Computed values

Formula & Symmetry & System & Functional & Remark & Result \\
\hline
an isolated pair of neutral Ar and Ni atoms & - & lowest electronic state found, the interaction energy over the bare nuclei's repulsion & scalar-relativistic r²SCAN & not checked against measurements & ratio of the interatomic potential to the unscreened nuclear Coulomb repulsion at 1.8 Å 0.000381; ratio of the interatomic potential to the unscreened nuclear Coulomb repulsion at 2 Å 0.000192; ratio of the interatomic potential to the unscreened nuclear Coulomb repulsion at 2.2 Å 8.49e-05; ratio of the interatomic potential to the unscreened nuclear Coulomb repulsion at 2.4 Å 4.07e-05; ratio of the interatomic potential to the unscreened nuclear Coulomb repulsion at 2.6 Å 2.09e-05; ratio of the interatomic potential to the unscreened nuclear Coulomb repulsion at 2.8 Å 1.01e-05 \\
AlF₃ on Al/Ni-terminated NiAl(110) & - & - & detailed balance with unit sticking on RPBE//rev-vdW-DF2 & the same calculation in rev-vdW-DF2 missed its lab check on binding energies & log10(k_d/s⁻¹) for desorption at 200 °C 4.6; log10(k_d/s⁻¹) for desorption at 300 °C 6.7; log10(k_d/s⁻¹) for desorption at 400 °C 8.1 \\
CH₂CHCH₂* + O* -> CH₂CCH₂* + OH* on Mo (111) & - & - & optB88-vdW//rev-vdW-DF2 & not checked against measurements & energy of reaction with all species adsorbed separately 0.54 eV \\
Si at the coincidence interface of Rh(111) with β-Si3N4(0001) & - & one solute atom per 1.56 nm², matched at 25:3 surface cells, rotated by 30°, Si3N4 strained by 2% and 2% & RPBE & not checked against measurements; an idealized interface, with no sites tried inside the Si3N4 & ΔE_seg for the most stable segregation site, bulk Rh substitutional reference (negative = attractive) -0.83 eV \\
bare AlN(10-10) & - & surface Al atom (bonded to 3 N and H; 0.1 Å below the adsorbate-free surface's top heavy atom) beside reacted SiHMe3 (split into C2H7Si (on Al and N) and CH3 (on Al)), coverage 1.08 per nm² & PBEsol ΔSCF on r²SCAN+rVV10 geometries & its lab check passed, but had no case like this; other products may be lower & binding energy offset of the aluminum 2p3/2 photoemission peak from the substrate's own peak 0.37 eV \\
glassy InGaZnO₄ & - & In atom (bonded to 5 O and 1 H; to 6 O without the defect; 2.25 Å from the defect) at an O vacancy holding one H (charge -1; as H on metal; the missing O was bonded to 3 In and 1 Ga; nearest metals Ga at 1.5 Å, Zn at 1.9 Å, Ga at 2.2 Å, Zn at 3.2 Å and Ga at 3.3 Å) & DFT-r2SCAN & such values missed their lab check, which had only other elements; a learned potential made the glass; metals trap two of the electrons, and in HSE06 such forms are almost never as stable as charge +1 & ¹¹⁵In quadrupole coupling C_Q (eQV_zz/h) 85 MHz; electric-field-gradient (EFG) asymmetry η 0.54 \\
monoclinic HfO2 & P21/c & C on O's site next to interstitial H, on the O site with 3 Hf neighbours at a mean 2.08 Å, net spin 0 μB at charge +1 and 1 μB at charge 0 & DFT-r2SCAN & it has rearranged away from the named sites; a lower electronic state was found; one charge is never the lowest (negative U); the carrier changes its orbital on the way; one vibration describes it poorly; from an extrapolated curve; such barriers missed their lab check, and real ones can be far lower & classical electron capture barrier at charge +1 from the configuration coordinate diagram 0.20 eV; E_b (Marcus), electron capture, q = +1 0.00 eV \\
amorphous SiO₂ with 4.1 OH/nm² & - & MoOCl4 adsorbed on a full inhibitor layer of bis(dimethylamino)dimethylsilane (bound by SiMe2(NMe2)2 + H* → SiC4H12N* + C2H7N; 2.1 per nm²), 1.45 nm² supercell & rev-vdW-DF2//r²SCAN+rVV10 & not checked against measurements; one patch of a glass that a learned potential made; the adsorbed precursor is ionized, so this holds only at about one per cell; the slab has a lower form & energy change on adsorption of the intact molecule (negative if bound) -0.81 eV \\
WF₆ adsorbed on germanium (100)-(2×1) terminated with one Cl per dimer atom & - & undissociated, 0.78 molecules/nm² & ωB97M-V//r²SCAN+rVV10 & not checked against measurements & energy of adsorption, negative when adsorption is favorable -0.29 eV \\
the gas-phase dissociative electron attachment e⁻ + TaOF2 → TaOF⁻ + F & - & - & B2GP-PLYP-D3(BJ)//ωB97X-D3(BJ) & not checked against measurements & thermodynamic energy threshold E_thr at 0 K 5.08 eV \\
gaseous ReCl5 & - & name: rhenium pentachloride & ωB97M-V//ωB97X-D3(BJ) & - & Re(5d) character of the attached electron's orbital at the anion's equilibrium geometry 58 %; Cl(3p) character of the attached electron's orbital at the anion's equilibrium geometry 40 %; root-mean-square radius of the excess electron's orbital at the optimized anion geometry 1.8 Å \\
hydrogen interstitial (H_i) in amorphous In-Zn oxide with In:Zn = 1:2 & - & in charge state +1, bonded as H–O(Zn)3 with O–Zn distances 1.95, 1.99, 2.04 Å, next O 1.49 Å from H & DFT-r2SCAN & a learned potential made the glass; this method's wavenumbers just missed their lab check & harmonic wavenumber of the O–H stretching mode 2459 1/cm; oxygen–hydrogen bond length 1.030 Å; Bader charge of H 0.64 e \\